At the PBEsol+DMFT level, CoTa2 (I4/mcm, tetragonal) shows a largest persistent d-electron local moment in the paramagnet of 0.077 μ_B and a largest instantaneous d-shell moment m_inst of 1.435 μ_B.

At the HSE level, a neutral phosphorus-on-ruthenium antisite in Ru2EuP2 (I4/mmm, tetragonal) (25 atoms per supercell) shows an electronic density of states near the Fermi level (within about 0.4 eV) of 0.317 states/eV per atom, an electron spin polarization in an energy window around EF of 12.08 %, a total spin moment per cell of 34.99 μ_B and a max. atomic spin moment ms of 6.884 μ_B.

According to AM05, CuYSi (P6_3/mmc, hexagonal) has an electronic density of states near the Fermi level (within about 0.4 eV) of 0.481 states/eV per atom.

According to GGA-PBEsol, InRh2Nb2 (I4/mmm, tetragonal) has a V/N of 17 Å³/atom.

At the r²SCAN level, Ba2AuSe (Pmmn) shows a B0 of 32 GPa.

According to MACE-MPA-0 (machine-learned potential), a platinum atom occupying a copper lattice site in Al6CuAg (Fm-3m, cubic) (substitution level 1/4) has a substitutional energy of -1.8 eV.

At the WC level, a (110) slab of Sn6Au3NiPd2 (C2/m, monoclinic) (8.1 Å thick layer) shows an electronic density of states near the Fermi level (within about 0.2 eV) of 0.538 states/eV per atom.

According to r²SCAN, Na substituting for Ca in Sr3CaF8 (I4/mmm) (1 in 4) has a cell parameter a of 5.715 Å, a cell length c of 11.45 Å, an average distance from the impurity site to the 8 nearest atoms of 2.507 Å and a relative variation of the volume per atom of 0.686 %.